Simulation summary

manganese silicon nitride (MnSiN2) (Pna21), substitutional indium impurity at the silicon site (In_Si), 1 out of 8 by r2SCAN => substitution energy E_sub 4.6 eV
AlB3N4 (Pm), neutral nitrogen vacancy defect (Vac_N) (site 1 of 4), 32-atom supercell by vdW-DF-C09 => M_tot per cell 1 μB, largest on-site spin moment 0.217 μB
ordered Cd0.5Zn0.5S (P-4m2), substitutional gold impurity at the cadmium site (Au_Cd), 1 out of 8 by PW91 (remark: doubtful: it includes the strain energy of another functional's geometry) => substitution energy E_sub 2.3 eV
Mg3O2Se(11-20) surface (P-3m1), slab thickness = 9.9 Å by HSEsol => ionization energy 4.4 eV
Pt2GeSi, (100) film, about 7 Å thick (on the ordered crystal's own axes) by PBEsol => N(E) within ~0.2 eV of EF 0.409 states/eV per atom
ordered Sr1.5Ca0.5AsH (Fmmm) by PBEsol => density 3.848 g/cc, average nearest-neighbor distance ⟨dNN⟩ 2.629 Å, unit cell dimension a 7.997 Å, b-axis length 9.865 Å, lattice constant c 9.950 Å, average distance between Sr and its 2 nearest neighbours 2.509 Å
AuBi2, (111)-oriented film, ≈8 Å thick, Bi → Ag substitution at the outermost Bi sites by RPBE => calculated band gap Eg 0.0 eV
ordered InTe0.25Se0.25S0.5 (Cm), 2D sheet, number of layers: 1 by PET-OMAD-S+D3(BJ) (machine-learned potential) => cleavage energy 0.5 J m-2
CNNb2 (C2/m) by r²SCAN+rVV10 => N(E) within ~0.4 eV of EF 0.354 states/eV per atom
GaAl2As3 (P3m1), neutral As vacancy (next to 4 Al), 24-atom cell by PBEsol+D3 (remark: doubtful: the moment doesn't fit the electron count, so bands are partly filled on this k-mesh) => M_tot per cell 0.778 μB, largest on-site spin moment 0.148 μB
WC-type molybdenum phosphide(11-20) surface, slab thickness = 11.3 Å by PBE => average nearest-neighbor distance ⟨dNN⟩ 2.430 Å, film thickness (nucleus to nucleus) 10.02 Å, minimum nearest-neighbour distance 2.378 Å
HfZrS4 (C2/m) by rev-vdW-DF2 => calculated Eg^dir 0.796 eV
ordered InTe0.25Se0.375S0.375 (P3m1), substitutional lead impurity at the indium site (Pb_In) (site 6 of 8), Pb doping level: 12.5% by r²SCAN+rVV10 => M_tot per cell 0.959 μB, largest on-site spin moment 0.200 μB
Ga6N3P2As (P3m1) by PET-MAD-S 1.6 (machine-learned potential) => heat of formation -0.3 eV/atom
Zr3TiSe8 (Pmm2), sheet, 2 layers by LDA (remark: doubtful) => E_vac − E_CBM 5.7 eV
rhenium (Re) (P63/mmc), neutral vacancy (Vac_Re) (site 1 of 2), 36-site supercell, all Δμ = 0 relative to the elemental phases by PBE => E_f 3.5 eV
silver tantalate (AgTaO3) (R-3c), substitutional molybdenum impurity at the tantalum site (Mo_Ta), 1 out of 8 by r²SCANh (remark: doubtful) => M_tot per cell 0.500 μB, largest on-site spin moment 0.361 μB
Mn2P2PtRu(100) surface (Pmn21), slab thickness = 5.4 Å by PBEsol => N(E) within ~0.2 eV of EF 0.667 states/eV per atom, near-EF spin polarization -10.21 %, largest on-site spin moment 3.329 μB
C3Ge2Si3 (Cmm2) by GFN1-xTB (tight binding) => largest normal-mode wavenumber at the simulation cell's Brillouin-zone center 625.0 1/cm
Co4NiSi10 (C2/m) by PBE => unit cell dimension a 12.60 Å, b-axis length 3.797 Å, lattice constant c 9.290 Å
MoWN2 (P3m1) by RPBE => N(E) within ~0.4 eV of EF 0.390 states/eV per atom
bismuth oxyselenide (Bi2O2Se) (I4/mmm), substitutional nitrogen impurity at the oxygen site (N_O), 1 out of 10 by PBEsol => unit cell dimension a 3.884 Å, lattice constant c 12.18 Å, average distance from the dopant site to its 4 nearest neighbors 2.255 Å, relative change in volume per atom 0.556 %
AlInO3 (R3c) by MACE-MPA-0+D3(BJ) (machine-learned potential) (remark: without LO-TO splitting) => ω_max(Γ) 673 1/cm
wurtzite gallium nitride (P63mc), neutral gallium vacancy defect (Vac_Ga), 36-site supercell, μ_Ga at the Ga-rich limit by PBE (remark: doubtful: it includes the strain energy of another functional's geometry) => E_f 7.4 eV
CsSrBr3 (Pnma) by PBE+D4 => calculated band gap Eg 4.7 eV
BiSbSe3 (R3m), 2D sheet, 2 ML by LDA => cleavage energy 0.3 J m-2
tetragonal scheelite bismuth vanadate(001) surface, slab thickness = 11.6 Å by BLYP => ionization energy 7.0 eV
ordered ZnS0.5Te0.5 (R3m), substitutional indium impurity at the zinc site (In_Zn) (next to 3 S and 1 Te), 1 out of 14 by PBE => largest on-site spin moment 0.395 μB
MoRuTaW (F-43m) by PBEsol => N(E) within ~0.4 eV of EF 0.756 states/eV per atom
zirconium diselenide (ZrSe2), 2D sheet by PBEsol => unit cell dimension a 3.738 Å, average nearest-neighbor distance ⟨dNN⟩ 2.674 Å, vertical height h between the lowest and highest atoms 3.158 Å, average distance between Zr and its 6 nearest neighbours 2.674 Å
Al5Nb(10-10) surface (P6322), slab thickness = 13.0 Å by PBE => N(E) within ~0.2 eV of EF 0.476 states/eV per atom
Cd2In3GaS8 (C2) by LDA (remark: doubtful: it includes the strain energy of another functional's geometry) => heat of formation -0.6 eV/atom